DFT results

Formula	System	Theory	Remark	Isotropic ¹¹⁵In HFCC [MHz]	Principal value of A(¹¹⁵In) with the smallest magnitude [MHz]	¹¹⁵In hyperfine coupling tensor principal component (intermediate in magnitude) [MHz]	Strongest principal hyperfine coupling to the indium-115 nucleus [MHz]
amorphous InGaZnO4 cooled from the melt at 270 K/ps	In atom (neighbours O at 2.02, 2.07, 2.09, 2.25, 2.31 and 2.52 Å; nearest metal Ga at 3.00 Å; 4.8 Å from the defect) at an O vacancy holding one H (charge 0; as H on metal; the missing O was bonded to 1 In, 1 Ga and 2 Zn; nearest metals Ga at 1.9 Å, Zn at 2.4 Å, Zn at 2.5 Å, In at 2.9 Å and Ga at 3.4 Å)	LAK on r²SCAN geometries	not checked against measurements; a learned potential made the glass; the isotropic part lacks core polarization; this form is never the stable one in HSE06	-28.6	-27.3	-29.1	-29.5